First-principles data

Within PBEsol, a bromine-for-selenium substitution (Br_Se) in a sheet of Sb2SeTe2 (doped with 25% bromine, biaxially strained in-plane by +0.75%) (remark: doubtful) is found to have a work function of 4.6 eV.

A carbon-for-nitrogen substitution (C_N) in WC-type vanadium mononitride (space group P-6m2) (25% C doping) was studied in SCAN (remark: doubtful), where its density of states within about 0.4 eV of the Fermi level equals 0.455 states/eV per atom.

RbAlHf2S4O2 (space group Cmmm) was studied in HSE06@PBE, where its theoretical band gap equals 1.5 eV.

Within PBEsol, a (11-20) slab of Ca2NI (space group R-3m) (film thickness 7.5 Å) is found to have a mean distance to the nearest neighbour of 2.506 Å, a distance between the film's outermost nuclei of 6.761 Å and a shortest distance between two atoms of 2.223 Å.

Within CHGNet 0.3.0 (machine-learned potential), a (110) slab of NaCl-type tin(II) selenide (film thickness 6.3 Å) is found to have a surface energy of 0.2 J/m².

mitrofanovite Pt3Te4 (space group R-3m) was studied in r²SCAN+SOC, where its density of states within about 0.4 eV of the Fermi level equals 0.334 states/eV per atom.

A (110) slab of CdSiBi2 (space group I-42d) (film thickness 9.2 Å) was studied in PBEsol, where its work function equals 4.2 eV.

Within PBEsol+D3(BJ), MgZnGa3AlO8 (space group R3m) (remark: doubtful: it includes the strain energy of another functional's geometry) is found to have an energy of mixing from Zn2Ga3AlO8 and Mg2Ga3AlO8 in the R-3m structure of -1.553 meV/atom.

A (100) slab of hafnium germanide Hf3Ge2 (space group P4/mbm) (film thickness 7.1 Å) was studied in rVV10, where its work function equals 4.1 eV.

Within rev-vdW-DF2, a (100) slab of SnSi2CGe2 (space group Imm2) (film thickness 5.8 Å) is found to have a density of states within about 0.2 eV of the Fermi level of 0.298 states/eV per atom.

Within PBE, the (11-20) surface of Sr2Cl2BrI (space group R3m) (7.2 Å film) is found to have an electron affinity of 2.1 eV.

A (110) slab of tungsten carbide W6C5 (space group C2/m) (film thickness 4.4 Å) was studied in PET-OMat-S (machine-learned potential), where its surface energy equals 2.1 J/m².

Within r²SCAN+rVV10, cobalt metal (space group Fd-3m) is found to have a net magnetic moment of 1.9 μB per atom. In the lab, Co (phase not stated) shows a saturation moment per atom of 1.71 μB (ground state).

Within r2SCAN, a (110) slab of double perovskite cesium sodium indium chloride (film thickness 14.8 Å) is found to have an ionization potential of 7.2 eV.

A (11-20)-oriented film of Y2CSe (around 7 Å in thickness, indices relative to the ordered structure's axes, outermost Se exchanged for S) was studied in PBEsol, where its mean distance to the nearest neighbour equals 2.401 Å, its height between the outermost atoms equals 5.788 Å and its distance from a replaced site to the nearest atom of the rest of the film equals 2.762 Å.

A (110) slab of Li2ClF (space group P4/mmm) (film thickness 7.2 Å) was studied in r²SCAN+D3(BJ) (remark: doubtful: the cells may differ in a second way, such as a distortion that only some of them made, so their differences needn't come from the stated change), where its ionization potential equals 7.7 eV.

Within PBE, a (110) film of LiAlF4 (about 9 Å thick, with H for the outermost F) is found to have an ionization potential of 7.6 eV.

Mg6Sb2PAs (space group C2/m) was studied in PBEsol, where its formation energy equals -0.3 eV per atom.

Within PBE0@PBE, a (11-20)-oriented film of gallium aluminum arsenide GaAlAs2 (parent-cubic {110} orientation, thickness of about 10 Å, with replacement of the outermost arsenic by phosphorus) is found to have a theoretical band gap of 2.1 eV.

Within LDA, ZrBr2Cl2 (space group P2) (remark: doubtful: it includes the strain energy of another functional's geometry) is found to have a formation energy of -1.8 eV per atom.

Within revTPSS, a neutral germanium-on-silicon antisite (Ge_Si) in GeSiC2 (space group P-4m2) (32-atom supercell, referenced to the pure elements) (remark: doubtful: it includes the strain energy of another functional's geometry) is found to have a formation energy of 1.2 eV.

Within PBE, a (11-20) slab of potassium magnesium arsenide KMgAs (space group P63mc) (film thickness 8.9 Å) (remark: doubtful: it includes the strain energy of another functional's geometry) is found to have a surface energy of 0.3 J/m².

Within r²SCAN+D4, a (111) slab of cubic diamond (carbon) (8.2-Å-thick slab passivated with hydrogen) is found to have an ionization potential of 3.7 eV.

Within PBE+D3, a sheet of Mg2Sb2Se3S3 (remark: doubtful: it includes the strain energy of another functional's geometry) is found to have an energy of mixing from MgSbSe3 and MgSbS3 as such sheets of 1.383 meV/atom.